Computed values

With optB88-vdW//rev-vdW-DF2, we obtain for an adlayer of MoCp on Mo(111) (1.2 nm² cell) (remark: not checked against measurements; a forced packing, past saturation) a mean energy of formation per adsorbate from Mo(s), CH4(g) and H2(g) at 4.2 per nm² of 4.39 eV and a mean energy of formation per adsorbate from Mo(s), CH4(g) and H2(g) at 5.8 per nm² of 5.28 eV.
With RPBE//rev-vdW-DF2, we obtain for an adlayer of CH on Si-terminated ZrSi2(021) (axes c < a < b) (0.92 nm² cell) (remark: not checked against measurements) an adlayer formation energy per adsorbate at 1.1/nm², with gaseous CH4 and H2 as reference states of 1.05 eV, an adlayer formation energy per adsorbate at 4.4/nm², with gaseous CH4 and H2 as reference states of 1.25 eV and an adlayer formation energy per adsorbate at 6.6/nm², with gaseous CH4 and H2 as reference states of 1.54 eV.
Calculations on an adlayer of Cp on Al/Ir-terminated IrAl(110) (cell cross-section 1.79 nm^2) with r²SCAN+rVV10//rev-vdW-DF2 (remark: not checked against measurements; lies above a mixture of thinner and denser layers in rev-vdW-DF2) yield an adlayer formation energy per adsorbate at 3.4/nm², with gaseous CH4 and H2 as reference states of 5.56 eV.
With rev-vdW-DF2, we obtain for a layer of adsorbed O atoms on Si/Ti-terminated C54 TiSi2(131) (lattice parameters a < b < c) (cell cross-section 1.11 nm^2) (remark: not checked against measurements; the surface itself rearranges; at best metastable in rev-vdW-DF2; may be far too high, as forms that rebuild the surface were set aside) a ΔE_f per adsorbate at 16.3 nm^-2 vs. O2(g), mean of -3.86 eV.
Calculations on an adlayer of CH3C on Si-terminated NbSi2(10-12) (1.53 nm² cell) with r²SCAN+rVV10//rev-vdW-DF2 (remark: not checked against measurements) yield an adlayer formation energy per adsorbate at 0.7/nm², with gaseous CH4 and H2 as reference states of 1.51 eV, an adlayer formation energy per adsorbate at 2.6/nm², with gaseous CH4 and H2 as reference states of 1.61 eV, an adlayer formation energy per adsorbate at 3.9/nm², with gaseous CH4 and H2 as reference states of 1.76 eV and an adlayer formation energy per adsorbate at 4.6/nm², with gaseous CH4 and H2 as reference states of 1.86 eV.
With RPBE//rev-vdW-DF2, we obtain for NH adsorbed on Al-terminated θ-CuAl2(001) (cell cross-section 1.46 nm^2) (remark: not checked against measurements; the surface itself rearranges; at best metastable in rev-vdW-DF2; lies above a mixture of thinner and denser layers in rev-vdW-DF2) an adlayer formation energy per adsorbate at 12.3/nm², with gaseous NH3 and H2 as reference states of -0.44 eV.
With RPBE//rev-vdW-DF2, we obtain for an adlayer of acac on Ru(0001) (1.59 nm² cell, acac: acetylacetonate) (remark: not checked against measurements; a forced packing, past saturation) a mean energy of formation per adspecies at a surface density of 5.0 nm⁻², relative to CH4(g), H2O(g) and H2(g) of 7.68 eV.
Calculations on O/t-WSi2(112) adlayer system with atomic O on the Si termination (cell cross-section 1.24 nm^2) with r²SCAN+rVV10//rev-vdW-DF2 (remark: not checked against measurements) yield a ΔE_f per adsorbate at 0.8 nm^-2 vs. O2(g), mean of -3.56 eV.
Calculations on CH3C/W(110) (cell cross-section 1.14 nm^2) with rev-vdW-DF2 yield an adlayer formation energy per adsorbate at 0.9/nm², with gaseous CH4 and H2 as reference states of 0.43 eV, an adlayer formation energy per adsorbate at 3.5/nm², with gaseous CH4 and H2 as reference states of 0.37 eV, an adlayer formation energy per adsorbate at 5.3/nm², with gaseous CH4 and H2 as reference states of 0.60 eV, an adlayer formation energy per adsorbate at 7.0/nm², with gaseous CH4 and H2 as reference states of 0.68 eV, an adlayer formation energy per adsorbate at 8.8/nm², with gaseous CH4 and H2 as reference states of 0.90 eV and an adlayer formation energy per adsorbate at 9.7/nm², with gaseous CH4 and H2 as reference states of 1.07 eV.
Calculations on adsorbed layer of N atoms on Si-terminated CoSi2(111) (cell cross-section 1.12 nm^2) with RPBE//rev-vdW-DF2 (remark: not checked against measurements; the surface itself rearranges; at best metastable in rev-vdW-DF2; may be far too high, as forms that rebuild the surface were set aside) yield a ΔE_f per adsorbate at 11.7 nm^-2 vs. N2(g), mean of 0.14 eV and a ΔE_f per adsorbate at 14.3 nm^-2 vs. N2(g), mean of 0.24 eV.
Calculations on C2H5/Rh(111) (cell cross-section 1.01 nm^2) with r²SCAN+rVV10//rev-vdW-DF2 (remark: the slab's lower magnetic state isn't used) yield an adlayer formation energy per adsorbate at 7.0/nm², with gaseous CH4 and H2 as reference states of 1.19 eV, an adlayer formation energy per adsorbate at 7.9/nm², with gaseous CH4 and H2 as reference states of 1.38 eV and an adlayer formation energy per adsorbate at 8.9/nm², with gaseous CH4 and H2 as reference states of 1.62 eV.
Calculations on BH/Ni(111) (cell cross-section 0.85 nm^2) with r²SCAN+rVV10//rev-vdW-DF2 (remark: not checked against measurements) yield an adlayer formation energy per adsorbate at 18.9/nm², with gaseous BH3 and H2 as reference states of -1.40 eV and an adlayer formation energy per adsorbate at 21.2/nm², with gaseous BH3 and H2 as reference states of -1.28 eV.
Calculations on an adlayer of CH3O on Si-terminated TiSi(210) (axes b < c < a) (0.97 nm² cell) with r²SCAN+rVV10//rev-vdW-DF2 (remark: not checked against measurements; the surface itself rearranges; at best metastable in rev-vdW-DF2; may be far too high, as forms that rebuild the surface were set aside) yield a mean energy of formation per adspecies at a surface density of 14.4 nm⁻², relative to CH4(g), H2O(g) and H2(g) of 1.23 eV.
With r²SCAN+rVV10//rev-vdW-DF2, we obtain for CH3C adsorbed on Al/Sc-terminated Al3Sc(111) (cell cross-section 1.16 nm^2) (remark: not checked against measurements) an adlayer formation energy per adsorbate at 0.9/nm², with gaseous CH4 and H2 as reference states of 2.25 eV, an adlayer formation energy per adsorbate at 2.6/nm², with gaseous CH4 and H2 as reference states of 2.17 eV, an adlayer formation energy per adsorbate at 3.4/nm², with gaseous CH4 and H2 as reference states of 2.11 eV and an adlayer formation energy per adsorbate at 6.9/nm², with gaseous CH4 and H2 as reference states of 2.15 eV.
With optB88-vdW//rev-vdW-DF2, we obtain for Mo/t-MoSi2(112) adlayer system with atomic Mo on the Si termination (cell cross-section 1.24 nm^2) (remark: not checked against measurements) a mean energy of formation per adsorbate from Mo(s) at 0.8 per nm² of 0.71 eV, a mean energy of formation per adsorbate from Mo(s) at 3.2 per nm² of 0.60 eV, a mean energy of formation per adsorbate from Mo(s) at 4.8 per nm² of 0.57 eV, a mean energy of formation per adsorbate from Mo(s) at 6.5 per nm² of 0.58 eV, a mean energy of formation per adsorbate from Mo(s) at 17.7 per nm² of 0.58 eV and a mean energy of formation per adsorbate from Mo(s) at 19.4 per nm² of 0.59 eV.
Calculations on an adlayer of atomic Sc on Sc/Si-terminated ScSi(010) (axes c < a < b) (cell cross-section 1.16 nm^2) with r²SCAN+rVV10//rev-vdW-DF2 (remark: not checked against measurements; at best metastable in rev-vdW-DF2; the program warned about an electronic state) yield a mean energy of formation per adsorbate from Sc(s) at 12.0 per nm² of 0.23 eV.
Calculations on cyclopentadienyl adsorbates on copper (111) (cell cross-section 0.9 nm^2) with optB88-vdW//rev-vdW-DF2 (remark: not checked against measurements) yield an adlayer formation energy per adsorbate at 1.1/nm², with gaseous CH4 and H2 as reference states of 5.20 eV, an adlayer formation energy per adsorbate at 2.2/nm², with gaseous CH4 and H2 as reference states of 5.30 eV, an adlayer formation energy per adsorbate at 3.3/nm², with gaseous CH4 and H2 as reference states of 5.38 eV and an adlayer formation energy per adsorbate at 4.4/nm², with gaseous CH4 and H2 as reference states of 5.84 eV.
Calculations on CHC adsorbed on Al/Co-terminated CoAl(110) (cell cross-section 0.91 nm^2) with rev-vdW-DF2 (remark: not checked against measurements; at best metastable in rev-vdW-DF2) yield an adlayer formation energy per adsorbate at 9.9/nm², with gaseous CH4 and H2 as reference states of 3.49 eV.
With r²SCAN+rVV10//rev-vdW-DF2, we obtain for adsorbed layer of C atoms on Si-terminated NiSi2(111) (cell cross-section 1.15 nm^2) (remark: not checked against measurements; the surface itself rearranges; lies above a mixture of thinner and denser layers in rev-vdW-DF2; may be far too high, as forms that rebuild the surface were set aside) an adlayer formation energy per adsorbate at 5.2/nm², with gaseous CH4 and H2 as reference states of 2.99 eV.
With r²SCAN+rVV10//rev-vdW-DF2, we obtain for an adsorbate layer of CHC on TaSi2(10-12) with Si termination (cell cross-section 1.53 nm^2) (remark: not checked against measurements; the surface itself rearranges) an adlayer formation energy per adsorbate at 6.5/nm², with gaseous CH4 and H2 as reference states of 3.13 eV, an adlayer formation energy per adsorbate at 9.2/nm², with gaseous CH4 and H2 as reference states of 3.40 eV and an adlayer formation energy per adsorbate at 11.8/nm², with gaseous CH4 and H2 as reference states of 3.77 eV.
Calculations on an adlayer of Me-amd on Al-terminated RuAl(100) (1.07 nm² cell, Me-amd: N,N'-dimethylacetamidinate) with RPBE//rev-vdW-DF2 (remark: not checked against measurements; a forced packing, past saturation) yield a mean energy of formation per adspecies at a surface density of 4.7 nm⁻², relative to CH4(g), NH3(g) and H2(g) of 5.98 eV and a mean energy of formation per adspecies at a surface density of 5.6 nm⁻², relative to CH4(g), NH3(g) and H2(g) of 7.19 eV.
Calculations on an adlayer of SiF on Ir(211) (1.09 nm² cell) with rev-vdW-DF2 yield a mean energy of formation per adspecies at a surface density of 0.9 nm⁻², relative to HF(g), SiH4(g) and H2(g) of -4.03 eV, a mean energy of formation per adspecies at a surface density of 3.7 nm⁻², relative to HF(g), SiH4(g) and H2(g) of -3.81 eV, a mean energy of formation per adspecies at a surface density of 4.6 nm⁻², relative to HF(g), SiH4(g) and H2(g) of -3.69 eV, a mean energy of formation per adspecies at a surface density of 5.5 nm⁻², relative to HF(g), SiH4(g) and H2(g) of -3.59 eV, a mean energy of formation per adspecies at a surface density of 7.3 nm⁻², relative to HF(g), SiH4(g) and H2(g) of -3.40 eV and a mean energy of formation per adspecies at a surface density of 9.1 nm⁻², relative to HF(g), SiH4(g) and H2(g) of -3.20 eV.
With optB88-vdW//rev-vdW-DF2, we obtain for a layer of surface-bound NH2 on (010)-oriented NiSi with nickel–silicon termination (unit cell with b < a < c) (cell cross-section 1.16 nm^2) (remark: not checked against measurements) an adlayer formation energy per adsorbate at 0.9/nm², with gaseous NH3 and H2 as reference states of -0.99 eV, an adlayer formation energy per adsorbate at 3.5/nm², with gaseous NH3 and H2 as reference states of -0.98 eV, an adlayer formation energy per adsorbate at 5.2/nm², with gaseous NH3 and H2 as reference states of -0.93 eV, an adlayer formation energy per adsorbate at 6.9/nm², with gaseous NH3 and H2 as reference states of -0.86 eV and an adlayer formation energy per adsorbate at 7.8/nm², with gaseous NH3 and H2 as reference states of -0.75 eV.
Calculations on an adlayer of N(CH3)2 on Al/Rh-terminated RhAl(110) (1.01 nm² cell) with r²SCAN+rVV10//rev-vdW-DF2 (remark: not checked against measurements; the surface itself rearranges; a forced packing, past saturation) yield a mean energy of formation per adspecies at a surface density of 6.9 nm⁻², relative to CH4(g), NH3(g) and H2(g) of 2.78 eV.